First-principles data

| Crystal | Symmetry | Functional | ΔE_mix vs. C2/m ScAlO3 and C2/m ScGaO3 [meV atom⁻¹] |
|---|---|---|---|
| Sc2AlGaO6 | Cm | r2SCAN | 5.352 |